DFT results

According to rev-vdW-DF2, LiAuCl2 [P42/mcm] has a mass density of 4.43 g/cm³.

At the r²SCAN+rVV10 level, KSi2O4Br [C2/m] shows a mass density of 2.38 g/cm³ and a cohesive energy E_c of 5.65 eV/atom.

At the DFT-PBE level, sodium zirconium chloride [Pnnm, No. 58] shows a mass density of 2.19 g/cm³, a decomposition energy ΔE_d (compound minus competing phases) of -32 meV/atom and a cohesive energy E_c of 3.77 eV/atom. Measurements on Na2ZrCl6 (P-3m1) find a density of 2.43 g/cm³ (298 K).

At the DFT-r2SCAN level, skutterudite CoAs3 [Im-3] shows a mass density of 6.83 g/cm³, a decomposition energy ΔE_d (compound minus competing phases) of -77 meV/atom and a cohesive energy E_c of 3.62 eV/atom. Experimentally, it has a density of 6.5 g/cm³ (skutterudite, from specific gravity).